crystal & symmetry & theory & remark & enthalpy of mixing ΔH_mix from the I4/mcm end members InTe and InS [meV per atom] \\
\hline
ordered InTe₀.₂₅S₀.₇₅ & Fmm2, no. 42 & DFT (PBEsol) & doubtful: the cell and its end members may not have kept one structure & 26.09 \\